RPBE ΔSCF on r2SCAN+rVV10 geometries gives a Nb atom (in Cl3Nb; bonded to 3 Cl, and to 4 Si and 3 Co of the surface) of reacted NbCl5 (split into Cl3Nb (on Co and Si) and 2 × Cl (on Si)) on Si-terminated bare CoSi2(111) surface (outermost trilayer Si-Co-Si) (areal coverage of 0.91 per square nanometer) (remark: not checked against measurements; other products may be lower; less sure for a transition metal in a compound) a shift in Nb 3d5/2 core ionisation energy (binding energy plus adsorbate-free surface work function) relative to niobium attached to 5 Cl in NbCl5 gas of -5.44 eV.
PBEsol ΔSCF on r2SCAN+rVV10 geometries predicts that a Nb atom (bonded to 5 Cl, and to O of the surface) of intact adsorbed NbCl5 on (0001) face of ruthenium with 25% of its hcp hollows filled by oxygen in a 2×2 superstructure (areal coverage of 0.99 per square nanometer) (remark: not checked against measurements; less sure for a transition metal in a compound) has a shift in Nb 3d5/2 core ionisation energy (binding energy plus adsorbate-free surface work function) relative to niobium attached to 5 Cl in NbCl5 gas of -4.12 eV.